First-principles data

crystal; space group; case; method; remark; result
Al₃Ir; No. 194; Na3As-type structure, in tension along [2-1-10], other stresses relaxed; RPBE; "not checked against measurements; in r2SCAN an instability sets in before the peak"; ε_eng at peak tensile stress 25 %
MgZnO2 (Pmc21) with In on 3.12% of the Mg sites (6.6×10²⁰ cm⁻³); -; ordered alloy, periodic array of neutral dopants, at the undoped r2SCAN lattice, no spin-orbit coupling; TASK on r2SCAN geometries; the same calculation in HSE06 missed its lab check; "Fermi level relative to the valence band maximum 4.086 eV; increase in the optical gap ΔE_g,opt 0.313 eV"
α-AlF3(01-12) at its sixfold site; -; reaction Al(CF3COO)* + 2 F* → Al vacancy + AlF2(CF3COO)(g) at a top Al atom (originally bonded to 6 F), 1.92 nm² cell; HSE06-D3(BJ)//r2SCAN+rVV10; not checked against measurements; desorption energy of the etching product 6.07 eV
β-trisilicon tetranitride; No. 176; Al(Si)–C(Si) center, net spin 1 μB at charge 0 and 0 μB at charge -1, in a metastable form at charge -1; DD-r2SCAN + one-dimensional multiphonon theory with HSE06 coupling; "from an extrapolated curve; other routes probably dominate; such values missed their lab check badly, and real capture can be far faster"; hole capture cross-section σ_p at 300 K via direct multiphonon emission, defect charge q = -1 before capture 4.9e-17 cm²
lone F atom on free-standing monolayer h-BN with a hexagonal hole made by removing the six atoms of one ring; -; where it lands; rev-vdW-DF2 on r2SCAN+rVV10 geometries; -; net magnetic moment 1 Bohr magnetons
ordered In₀.₂₅Al₀.₇₅P; No. 215; Re(Al) center, an ordered alloy, in the growth that favours it most, with chemical potentials relative to the elements of -0.13 eV for Re and -0.83 eV for Al; r2SCAN with HSE06 band edges; not checked against measurements; defect formation energy with E_F halfway between the VBM and CBM 2.68 eV
Si-O bond cleavage in the borosilicate glass cluster model Si(OH)₃-OB(OH)₂ by HF together with HCl in aqueous solution; -; 3 further explicit waters, etchant at 1 mol/L, its parts already together, associative path; ωB97M-V/SMD//B3LYP-D4; this method missed its lab check; "Gibbs free energy of association of the separated reactants into the reactant complex at 25 °C 18.1 kJ mol⁻¹; Gibbs free energy of the first transition state (Si-F bond formation and H transfer) relative to the separated reactants at 25 °C 51.4 kJ mol⁻¹; relative free energy ΔG of the adduct IM1 at 25 °C (separated reactants taken as zero) 24.4 kJ mol⁻¹; ΔG‡(TS2, H transfer) measured from the separated reactants at 25 °C 32.4 kJ mol⁻¹; Gibbs free energy of the second intermediate (adduct) relative to the separated reactants at 25 °C 21.7 kJ mol⁻¹; Gibbs free energy of TS3 (Si-O bond cleavage) relative to the separated reactants at 25 °C 22.4 kJ mol⁻¹"
the transition state of the gas-phase silylation InF3 + SiHCl3 → In(SiCl3)F2 + HF; -; singlet path; ωB97X-D3(BJ); -; "imaginary frequency ν‡ (absolute value) 443 cm^-1; d(In–Cl) of the additional bond between the reactants 2.57 Å; MBO(In–Cl) for the additional bond between reactants 1 and 2 0.38; Hirshfeld partial charge summed over the first reactant's atoms -0.10 e"
OH-terminated amorphous SiO₂ (4.1 OH nm⁻²); -; "band of the twist of CH2 bonded to C and Si (mixed with the rock of CH3 bonded to C; one mode per cell) at the reacting site before the step O-H* + O-Si(nPr)Cl2* → (O)2Si(nPr)Cl* + HCl (earlier: Si(nPr)Cl3 binds at O-H and loses Cl as HCl), 1.5 nm² cell"; rev-vdW-DF2; "such values missed their lab check in r2SCAN+rVV10; one small patch, and a learned potential made the glass"; ν̃_harm 987 cm^-1
GaP (gallium monophosphide); -; Gaᵢ center, net spin 1 μB at charge +2 and 0 μB at charge +1, in a metastable form at charge +1; r2SCAN + one-dimensional multiphonon theory with HSE06 coupling; "other routes probably dominate; such values missed their lab check badly, and real capture can be far faster"; hole capture cross-section σ_p at 300 K via direct multiphonon emission, defect charge q = +1 before capture 1.5e-20 cm²
CH₃CH₂OH* → CH₂CH₂OH* + H* step on the (0001) facet of Ru precovered with 1.3 COD per nm²; -; 1.59 nm² cell, cod: 1,5-cyclooctadiene; harmonic transition-state theory on RPBE//rev-vdW-DF2; any barrier to entering the layer is left out; decadic logarithm of the reactive sticking coefficient at 300 °C in the absence of blocking by the layer -13.3
monoclinic hafnium(IV) oxide; No. 14; C(O)–Nb(Hf) center, charge 0, spin 1/2, on the O site with 4 Hf at a mean 2.20 Å, about C1 symmetry, nucleus: O with 3 Hf at 2.04 to 2.15 Å, 2.9 Å from the atom with the most spin; HSE06; this charge is never the stable one; "a_iso(¹⁷O) -8.26 MHz; uniaxial hyperfine constant b of the oxygen-17 nucleus (A∥ = a + 2b) -4.03 MHz; ¹⁷O NQCC -0.68 MHz; quadrupole asymmetry parameter 0.47; spin density integrated over the atom's Voronoi cell 0.027 electrons; s-orbital spin population in the atom's PAW sphere 0.001 electrons"
interfacial C at coincident Cu(111)/Mo(110); -; most stable interstitial site, one solute atom per 1.11 nm², matched at 10:8 surface cells, rotated by 5.3°, Mo strained by 0.3% and -1.7%; r²SCAN; "not checked against measurements; an idealized interface, with no sites tried inside the Mo"; solute segregation energy, referenced to an interstitial site in bulk Cu (negative values favour segregation) -1.99 eV
Mo at the Σ3 (111)[1-10] symmetric tilt grain boundary in bcc W; -; substituting for W, 1.44 solute atoms per nm²; PBEsol+SOC + Landauer transport; "the same calculation in r2SCAN missed its lab check on pure metals' clean boundaries; may not be converged"; "ΔRA relative to the clean boundary 0.020 fΩ m²; specific resistance 1.46 fΩ m²; mean reflection coefficient for electrons 53.6 %; Landauer conductance divided by cross-sectional area 0.3671 ×10¹⁵ S/m²"
rutile germanium(IV) oxide; No. 136; W(Ge) center, net spin 1 μB at charge +1 and 2 μB at charge 0; r2SCAN + one-dimensional multiphonon theory with HSE06 coupling; "one charge would lose its carrier to a band; other routes probably dominate; such values missed their lab check badly, and real capture can be far faster"; hole capture cross-section σ_p at 300 K via direct multiphonon emission, defect charge q = 0 before capture 1.4e-24 cm²
amorphous ternary oxide containing indium and gallium in a mole ratio of 1 to 2; -; "O atom (bonded to 2 In and 1 Ga; 3.50 Å from the defect) at an O vacancy holding two H (charge 0; as two H on metals; the missing O was bonded to 3 Ga; nearest metals Ga at 1.9 Å, Ga at 2.3 Å, Ga at 2.4 Å, Ga at 2.9 Å and Ga at 3.0 Å)"; r²SCAN; "not checked against measurements; a learned potential made the glass; with the core hole its sign may differ"; "initial-state contribution to the O 1s binding energy shift from the average over O atoms in the defect-free film -0.21 eV; defect-induced initial-state shift in the O 1s binding energy of the same atom 0.26 eV"
β-gallium sesquioxide; No. 12; C(O) center, charge -1, spin 1/2, on the O site with 3 Ga at a mean 1.87 Å, about Cs symmetry, nucleus: O with 3 Ga at 1.84 to 1.95 Å, 2.77 Å from the atom with the most spin; HSE06; -; "smallest-magnitude principal value of the ¹⁷O hyperfine tensor -24.2 MHz; ¹⁷O principal hyperfine coupling constant (middle by magnitude) -24.3 MHz; largest-magnitude principal value of the ¹⁷O hyperfine tensor -44.6 MHz; core-polarization contribution to the ¹⁷O isotropic hyperfine coupling constant 5.16 MHz"
aqueous-phase [Mn(C₃H₄N₂)₂(H₂O)₅]2+; -; "pentagonal bipyramidal, sextet, ligand bound by 2 ring N, protonated at ring N ×2; ligand, in any protonation state: pyrazole"; ωB97M-V/SMD//B3LYP-D4 with no outer waters; -; "Mn–N(ring) Wiberg bond index 0.21; lowest Mn–O(H2O) WBI 0.10; maximum manganese–water bond order (Wiberg) 0.12"
the gas-phase reaction Os(CO)5 → Os(CO)4 + CO; -; -; ωB97M-V//PBE0-D3(BJ); "this method missed its lab check; may be wrong, to judge by measurements"; reaction Gibbs free energy at 700 K and 1 bar 58 kJ mol⁻¹
6-layer MoS₂ with AbA CaC AbA CaC AbA BcB stacking; -; sites lettered from the bottom, anions in capitals; rev-vdW-DF2 with spin-orbit coupling; not checked against measurements; "average electrostatic potential at the atoms of layer 2 relative to those of layer 1 (layers numbered from the bottom) 70.4 mV; average electrostatic potential at the atoms of layer 3 relative to those of layer 2 (layers numbered from the bottom) -60.3 mV; average electrostatic potential at the atoms of layer 4 relative to those of layer 3 (layers numbered from the bottom) 60.5 mV; average electrostatic potential at the atoms of layer 5 relative to those of layer 4 (layers numbered from the bottom) -62.3 mV; average electrostatic potential at the atoms of layer 6 relative to those of layer 5 (layers numbered from the bottom) -71.5 mV"
neodymium-doped tetragonal HfO₂ (space group P42/nmc) with Nd on 6.25% of its cation sites and compensating vacancies on 1.56% of its O sites; -; clamped to the polar phase's (111) plane at +2% biaxial strain, in its own lowest orientation, one quasi-random Hf30Nd2O63 cell; r2SCAN+rVV10; "this method missed its lab check; the tetragonal cell is distorted, and is tetragonal only on average"; energy relative to the polar orthorhombic Pca2_1 film 12.1 meV per formula unit
ZrN (zirconium(III) nitride); No. 225; Brᵢ center, Br takes a site of N and pushes that atom out, under 1 bar each of HBr and H2, if no compound forms; PBEsol on rescaled r2SCAN geometries; "not checked against measurements; the small cell strains the interstitial, raising its energy"; "base-10 logarithm of the solid solubility of bromine at 100 °C in atoms per matrix atom -132.8; base-10 logarithm of the solid solubility of bromine at 400 °C in atoms per matrix atom -75.8; base-10 logarithm of the solid solubility of bromine at 800 °C in atoms per matrix atom -49.4"
HfO₂:Ho (6.25 cat%) in the monoclinic P21/c phase with compensating V_O on 1.56% of sites; -; stress-free, one quasi-random Hf30Ho2O63 cell; r2SCAN+rVV10; -; "monoclinic angle 99.3 °; volume per cation site 34.74 Å^3"
WSi₂ (tungsten silicide); No. 139; Pᵢ center, under 1 bar of P2, if no compound forms; r²SCAN; not checked against measurements; "base-10 logarithm of the solid solubility of phosphorus at 100 °C in atoms per matrix atom -81.6; base-10 logarithm of the solid solubility of phosphorus at 400 °C in atoms per matrix atom -47.2; base-10 logarithm of the solid solubility of phosphorus at 800 °C in atoms per matrix atom -31.3"